compound; symmetry; case; theory; remark; result; measured
stibnite (Sb2S3); -; C atom occupying a Sb lattice site (C_Sb), Wyckoff 4c, CN = 5 (S), d_avg = 2.70 Å; G0W0@r2SCAN + r2SCAN+rVV10 relaxation energies; "not converged with the cell's size; not checked against measurements"; "charge-state transition level (+/0) referenced to the VBM 1.44 eV; charge-state transition level (0/-) referenced to the VBM 1.63 eV"; -
ordered Mg0.75Cd0.25Te; P-43m, no. 215; interstitial F atom (F_i), ordered alloy; DD-RSH-CAM; "a lower state may be missing; spin-orbit coupling matters here, and is left out; a charge may not be stable; the guest may have taken a host atom's site; this method missed its lab check"; "charge-state transition level (3+/+) referenced to the VBM 0.03 eV; charge-state transition level (3+/+) under the CBM 3.33 eV"; -
rutile SnO2; P42/mnm, no. 136; Mo atom occupying a Sn lattice site (Mo_Sn), ground-state configuration in each charge state; DD-r2SCAN; not checked against measurements; "charge-state transition level (+/0) referenced to the VBM 3.10 eV; dε(+1/0)/dP, referenced to the VBM 17 meV/GPa; shift per unit pressure of the (+1/0) trap depth measured from the conduction band edge, EC − ET 37 meV/GPa"; -
hexagonal La2O3; P-3m1, no. 164; Sb atom occupying a La lattice site (Sb_La), M_tot = 0 μ_B at q = 0, M_tot = 1 μ_B at q = -1; HISS; "one charge is never the lowest (negative U); this method missed its lab check"; "charge-state transition level (0/-) referenced to the VBM 5.21 eV; charge-state transition level (0/-) under the CBM 0.69 eV"; -
4H-SiC; P63mc; Al on Si's site next to interstitial O, in its lowest form at each charge; r2SCAN; not checked against measurements; "charge-state transition level (0/-) referenced to the VBM 1.03 eV; dε(0/-1)/dP, referenced to the VBM 5 meV/GPa; shift per unit pressure of the (0/-1) trap depth measured from the conduction band edge, EC − ET -2 meV/GPa"; -
Ge; -; substitutional Cd atom (Cd_Ge), ground-state configuration in each charge state; r2SCAN; one charge would lose its carrier to a band; "charge-state transition level (0/-) referenced to the VBM 0.00 eV; dε(0/-1)/dP, referenced to the VBM 1 meV/GPa; shift per unit pressure of the (0/-1) trap depth measured from the conduction band edge, EC − ET 45 meV/GPa"; Ge (Fd-3m): defect level above the valence band = 0.06 eV (for Cd, acceptor, first ionization level (E1))
hafnon (HfSiO4); -; P atom occupying a Si lattice site complexed with a P atom occupying a Si lattice site (P_Si–P_Si), ground-state configuration in each charge state; DD-r2SCAN; "the pair may not be bound; not checked against measurements"; "charge-state transition level (0/2-) referenced to the VBM 6.95 eV; dε(0/-2)/dP, referenced to the VBM 18 meV/GPa; shift per unit pressure of the (0/-2) trap depth measured from the conduction band edge, EC − ET 6 meV/GPa"; -
corundum (Al2O3); -; Al vacancy complexed with a Ca atom occupying an Al lattice site (V_Al–Ca_Al), ground-state configuration in each charge state; HSE06; not checked against measurements; "charge-state transition level (2-/3-) referenced to the VBM 2.42 eV; dε(-2/-3)/dP, referenced to the VBM 11 meV/GPa; shift per unit pressure of the (-2/-3) trap depth measured from the conduction band edge, EC − ET 40 meV/GPa"; -
GaP; -; Zr atom occupying a Ga lattice site (Zr_Ga), ground-state configuration in each charge state; r2SCAN; not checked against measurements; "charge-state transition level (0/-) referenced to the VBM 1.61 eV; dε(0/-1)/dP, referenced to the VBM -5 meV/GPa; shift per unit pressure of the (0/-1) trap depth measured from the conduction band edge, EC − ET -14 meV/GPa"; -
tetragonal SrTiO3; I4/mcm, no. 140; Ti vacancy (V_Ti), total magnetization (μB): 1 for q = -1, 0 for q = -2, metastable minimum for q = -2; HISS; "one charge is never the lowest (negative U); depends on the cell's size; may include a distortion of the host itself; this method missed its lab check"; "charge-state transition level (-/2-) referenced to the VBM 2.28 eV; charge-state transition level (-/2-) under the CBM 1.78 eV"; -
P_Cl in free-standing monolayer BiOCl; -; -; r2SCAN+rVV10+SOC; such values missed their lab check; "charge-state transition level (2+/2-) referenced to the VBM 2.00 eV; charge-state transition level (2+/2-) under the CBM 0.84 eV; charge-state transition energy E(+2/-2) on the absolute vacuum scale -5.73 eV"; -
zinc-blende InP; F-43m; Nb on In's site, net spin 0 μB at charge +2 and 1 μB at charge +1; HISS; this method missed its lab check; "charge-state transition level (2+/+) referenced to the VBM 0.20 eV; charge-state transition level (2+/+) under the CBM 1.53 eV"; -
AlN; -; Ti atom occupying an Al lattice site complexed with an O atom occupying a N lattice site (Ti_Al–O_N), ground-state configuration in each charge state; DD-r2SCAN; not checked against measurements; "charge-state transition level (+/0) referenced to the VBM 4.46 eV; dε(+1/0)/dP, referenced to the VBM 14 meV/GPa; shift per unit pressure of the (+1/0) trap depth measured from the conduction band edge, EC − ET 30 meV/GPa"; -
zinc-blende ZnS; F-43m; Bi on S's site; r2SCAN with HSE06 band edges; "spin-orbit coupling matters here, and is left out; the host's gap may be too narrow; this method missed its lab check"; "charge-state transition level (2+/+) referenced to the VBM 0.58 eV; charge-state transition level (2+/+) under the CBM 2.79 eV; charge-state transition level (+/0) referenced to the VBM 1.22 eV; charge-state transition level (+/0) under the CBM 2.16 eV; charge-state transition level (0/-) referenced to the VBM 1.87 eV; charge-state transition level (0/-) under the CBM 1.51 eV"; -
Al7BN8; Cm, no. 8; W atom occupying a B lattice site (W_B), ordered alloy; r2SCAN with HSE06 band edges; "spin-orbit coupling matters here, and is left out; less sure for a partly filled d or f shell; the host's gap may be too narrow"; "charge-state transition level (2+/+) referenced to the VBM 2.07 eV; charge-state transition level (2+/+) under the CBM 3.02 eV; charge-state transition level (+/0) referenced to the VBM 3.76 eV; charge-state transition level (+/0) under the CBM 1.33 eV; charge-state transition level (0/-) referenced to the VBM 4.26 eV; charge-state transition level (0/-) under the CBM 0.82 eV"; -
ZnO; -; Au atom occupying a Zn lattice site (Au_Zn), M_tot = 0 μ_B at q = +1, M_tot = 1 μ_B at q = 0; HSE06; -; "charge-state transition level (+/0) referenced to the VBM 1.01 eV; charge-state transition level (+/0) under the CBM 1.53 eV"; -